First-principles data

Compound, Case, Theory, Remark, Result
beta-Ga2O3, "Zn–Sn defect pair (Zn_Ga–Sn_Ga), energetically preferred configuration in each charge state", HSE, the supercell may bias an open shell's anisotropy; a charge isn't stable at this strain; not checked against measurements, "change in defect formation energy at +2% biaxial strain in the (001) plane for charge state +1, with the Fermi level at the VBM -203 meV"
amorphous oxide with a metal composition of In:Ga:Zn = 1:4:1, "O atom (bonded to 1 In and 2 Ga; 3.46 Å from the defect) at an O vacancy (charge 0; the missing O was bonded to 1 In and 2 Ga; nearest metals Ga at 1.3 Å, In at 1.9 Å, Ga at 2.0 Å, Zn at 3.3 Å and Ga at 3.4 Å)", r²SCAN, such values missed their lab check; a learned potential made the glass, NQCC C_Q for ¹⁷O 5.41 MHz; electric-field-gradient (EFG) asymmetry η 0.67